compound  symmetry  system  theory  energy of cleavage [J/m2]
ScI3  No. 148  atomically thin sheet, 1 layer  rVV10  0.3